DFT (r2SCAN) predicts that interstitial H near the interface of amorphous HfO2 on amorphous Al2O3 (1.9 Å into the amorphous Al2O3 from interface 2, bonded to 1 O at charge +1, bonded to 2 Hf at charge -1) (remark: one site in one model; a metastable level in HSE06; the H stays a proton, with its electrons on the stack's own atoms; its depth differs with its charge; the same calculation in HSE06 missed its lab check) has a (0/-1) charge transition level above the VBM of amorphous HfO2 of 1.62 eV.
TASK predicts that an O vacancy with added H near the interface of amorphous HfO2 on amorphous SiO2 (0.3 Å into the amorphous HfO2 from interface 1) (remark: one site in one model; a metastable level in HSE06; its depth differs with its charge; the same calculation in HSE06 missed its lab check) has a (0/-1) charge transition level above the VBM of amorphous HfO2 of 2.77 eV.